* the gas-phase dissociation InF3(OMe2) → InF2(OMe2) + F: r2SCAN-D4//ωB97X-D3(BJ) (remark: not checked against measurements) BDE at 0 K 4.64 eV
* indium gallium oxide (amorphous, 3 In per 1 Ga), O atom (bonded to 4 In at 2.18 to 2.31 Å) (the higher in coupling of 2 such), quenched structure 2, no defects: r2SCAN with semicore states (remark: such values missed their lab check; a learned potential made the glass) C_Q (e²qQ/h) of ¹⁷O -2.60 MHz
* prereaction complex for the ligand exchange AlCl3(g) + AlH(CH3)2(g) → AlHCl2(g) + Al(CH3)2Cl(g), singlet: PW6B95-D3(BJ)//ωB97X-D3(BJ) (remark: not checked against measurements) H$_{rel}$ (298 K, separated reactants as zero) -124.2 kJ mol⁻¹
* amorphous InGaZnO4, Ga atom (bonded to 5 O; 3.54 Å from the defect) at an O vacancy (charge 0; the missing O was bonded to 1 In, 1 Ga and 1 Zn; nearest metals In at 1.4 Å, Ga at 1.6 Å, Zn at 2.3 Å, Zn at 2.8 Å and Zn at 3.0 Å): LAK on r2SCAN geometries (remark: such values missed their lab check; a learned potential made the glass) C_Q (e²qQ/h) of ⁷¹Ga 21.2 MHz
* amorphous Si$_{3}$N$_{4}$ with areal densities of 4.3 × 10¹⁴ NH$_{2}$/cm² and 4.3 × 10¹⁴ NH/cm², surface N atom (bonded to Si, and to Mo of the adsorbate; 0.6 Å below the adsorbate-free surface's top heavy atom) beside reacted MoF6 (split into F5Mo (on N) and F (on Si)), coverage = 0.86/nm2: r2SCAN on r2SCAN+rVV10 geometries (remark: one small patch, and a learned potential made the glass; the surface is metastable, as it has a lower form; other products may be lower) initial-state Bader charge of N (no core hole) -1.45 e
* bare C54-TiSi2(001), reaction Hf(OiPr)4 → C12H27HfO4* + H* (by C-H scission; Hf(OiPr)4 = tetraisopropoxohafnium), 1.57 nm² cell: RPBE//r2SCAN+rVV10 (remark: r2SCAN+rVV10 missed its lab check on barriers; the slab has a lower form) E$_{TS}$ relative to the separated reactants 0.56 eV
* an isolated pair of neutral Na and Cr atoms, lowest electronic state found, relative to the separate atoms: scalar-relativistic CCSD(T) (remark: not checked against measurements) interaction energy ΔE$_{int}$ at 1 Å 57.17 eV, interaction energy ΔE$_{int}$ at 1.1 Å 37.30 eV, interaction energy ΔE$_{int}$ at 1.2 Å 24.41 eV, interaction energy ΔE$_{int}$ at 1.3 Å 15.90 eV, interaction energy ΔE$_{int}$ at 1.4 Å 10.49 eV, interaction energy ΔE$_{int}$ at 1.5 Å 7.018 eV
* La$_{3}$TlC (space group Pm$\bar{3}$m), after r2SCAN structural relaxation: DFT-PBEsol areal ballistic conductance for transport normal to the (001) plane 0.297 ×10¹⁵ S/m², areal ballistic conductance for transport normal to the (110) plane 0.304 ×10¹⁵ S/m², areal ballistic conductance for transport normal to the (111) plane 0.308 ×10¹⁵ S/m²
* dissociation of an isolated RuO$_{2}$F molecule into RuO$_{2}$ and F⁻ upon capture of a free electron: r2SCAN-D4//ωB97X-D3(BJ) (remark: not checked against measurements) thermochemical reaction threshold ΔE(0 K) 1.41 eV
* a 6-atom In cluster on Si(100)-(2×1), with one H on each dimer atom: r2SCAN+rVV10 (remark: this method missed its lab check; reactions weren't searched for, so a lower one may exist) energy of the configuration with broken surface bonds relative to the lowest-energy intact one -0.08 eV
* clean Ta(110), ordered monolayer of the carboxylic acid C5H10O2 (R-COOH → RCOO* + ½ H2, R = butyl), 3.72 × 10¹⁴ molecules/cm², 2 per cell: BEEF-vdW on rev-vdW-DF2 geometries (remark: not checked against measurements) work function of the unfunctionalized surface 5.01 eV
* the reaction SiClF* → SiF* + Cl* on Si-terminated Mo5Si3(110): rev-vdW-DF2 Si-Cl separation at the saddle point for the dissociating bond 2.87 Å, modulus of the imaginary harmonic frequency of the transition structure on a rigid slab 133 1/cm, net Bader charge of the adsorbate at the transition state -0.60 e, ZPE correction to the forward barrier -0.02 eV
* amorphous SiO$_{2}$ with 4.1 OH/nm², reaction O-[C5H13O2Si]* + HfCp2Me2 → O-Hf(C5H5)2Me* + [C5H13O2Si]Me (HfCp2Me2 = bis(cyclopentadienyl)dimethylhafnium) at a full inhibitor layer of trimethoxy(propyl)silane (bound by Si(nPr)(OMe)3 + H* → SiC5H13O2* + CH4O; 2.8 per nm²), less one molecule per cell,, 1.45 nm² of surface per supercell: ωB97M-V//r2SCAN+rVV10 (remark: not checked against measurements; a higher saddle may lie on the way; from a constrained structure, not a true saddle; one patch of a glass that a learned potential made; the slab has a lower form) E$_{TS}$ relative to the separated reactants 1.35 eV, reaction barrier from the adsorbed state 2.24 eV
* P21/c monoclinic phase of ZrO$_{2}$ with Er dopants at 12.5% of cation sites and charge-neutralizing O vacancies at 3.12% of sites, fully relaxed Zr$_{28}$Er$_{4}$O$_{62}$ supercell, one special quasi-random structure: HSE06 on r2SCAN+rVV10 geometries (remark: not checked against measurements; a more distorted form of the stress-free polar phase is lower) ΔE vs. Pca2_1 -55.1 meV per formula unit
* interstitial oxygen near the interface between amorphous SiO$_{2}$ and the underlying amorphous InGaZnO$_{4}$, 6.2 Å into the amorphous InGaZnO4 from interface 2, bonded to 1 In + 1 O + 1 Zn at charge +2, bonded to 2 Ga + 1 In + 1 Zn at charge -2, Fermi level at the VBM of amorphous InGaZnO4, against O2 molecules: HISS (remark: one site in one model; includes a wider rearrangement of the stack; not converged with the cell's size; its depth differs with its charge; not checked against measurements) ΔE$_{f}$, charge state -2 6.16 eV
* a free-standing (011) film of 10 cation layers cut from polar orthorhombic (Pca21) HfO2, polar axis c, bare: r2SCAN+rVV10 (remark: not checked against measurements; it may have no barrier to the lower form; only metastable) effective coordination number (ECN) in cation layer 1, counting from the positively polarised face 5.3, effective coordination number (ECN) in cation layer 2, counting from the positively polarised face 6.7, effective coordination number (ECN) in cation layer 3, counting from the positively polarised face 6.2, effective coordination number (ECN) in cation layer 4, counting from the positively polarised face 6.5, effective coordination number (ECN) in cation layer 5, counting from the positively polarised face 6.4, effective coordination number (ECN) in cation layer 6, counting from the positively polarised face 6.6
* bixbyite In$_{2}$O$_{3}$, calcium atom occupying an indium lattice site, charge -1, on the In site with 6 O at 2.18 Å, atom: O with 3 In at 2.09 to 2.20 Å and 1 Ca at 2.31 Å, 2.3 Å from the defect: r2SCAN ΔSCF (remark: such values missed their lab check) O 1s core-electron binding energy shift (ΔCEBE) relative to the pristine lattice -0.68 eV, initial-state O 1s binding-energy shift with respect to the pristine crystal -0.80 eV, final-state contribution to the O 1s core-level shift relative to the perfect crystal 0.12 eV
* wurtzite ZnO containing 16.7 at.% calcium relative to total cations, cell and ions relaxed to zero stress, one Zn$_{40}$Ca$_{8}$O$_{48}$ SQS cell, single ferroelectric domain: DFT (LDA) (remark: not checked against measurements) stiffness tensor element c$_{11}$ 196 GPa, stiffness tensor element c$_{12}$ 128 GPa, stiffness tensor element c$_{13}$ 116 GPa, stiffness tensor element c$_{33}$ 170 GPa, stiffness tensor element c$_{44}$ 35 GPa
* gaseous Y(OH)2, name: dihydroxoyttrium: ωB97X-D3(BJ) ZPVE 0.673 eV, lowest normal-mode frequency (harmonic) 117 1/cm, highest harmonic frequency ω$_{max}$ 4004 1/cm
* amorphous In-Ga-Zn oxide (In:Ga:Zn = 1:1:4), O atom (neighbours Ga at 1.82 Å (which has 4 O), Zn at 1.94 Å (4 O), Zn at 2.08 Å (5 O)), defect-free, quenched sample 1, 1 eV broadening, energy scale calibrated to ZnO's measured peak: r2SCAN with a full core hole (remark: such values missed their lab check; a learned potential made the glass) oxygen K-edge XAS onset (0.25 Mb cross-section threshold) 531.95 eV, O K-edge absorption centroid position in the 528–548 eV window 538.66 eV, O K-edge XANES peak energy (peak 1 of 2) 535.4 eV, E$_{peak}$ (O K-edge XAS, 2nd of 2 peaks) 542.8 eV
* 4H-SiC, barium atom occupying a silicon lattice site, polytype 4H, cubic (k) Si site, charge state -2, direction-averaged, carrier scattering of phonons omitted: HSE06 (partly with r2SCAN force constants) + T-matrix and Boltzmann transport (remark: the same calculation in r2SCAN missed its lab check on dopants that give free carriers; the defect's scattering is probably a little low; rough, as it's largely extrapolated to long waves; from a small supercell, whose images affect the defect strongly) phononic thermal conductivity at 300 K with 1 × 10²¹ defects per cubic centimetre 36.4 W/(m·K)
* aqueous half-reaction [CuF2(H2O)4] + e⁻ ⇌ [CuF2]⁻ + 4 H2O: r2SCAN-D4/SMD//B3LYP-D4 with no outer waters and a literature proton hydration energy (remark: the same calculation in ωB97M-V/SMD missed its lab check; the method's mean absolute error on like measurements is 0.26 V) standard electrode potential vs SHE 0.02 V
* single Ni adatom at a close-packed step of Mo(110): RPBE adatom energy at the step bottom relative to the terrace -0.405 eV
* monolayer WSSe (Se-W-S from bottom to top) on monolayer MoSe$_{2}$ with AbA CbC stacking, stacking written from the bottom layer up, anion sites capitalized, lattice mismatch fully accommodated by strain: DFT (LDA) (remark: not checked against measurements) valence band maximum with respect to the top-surface vacuum level -5.948 eV, conduction band minimum relative to the top vacuum level -4.700 eV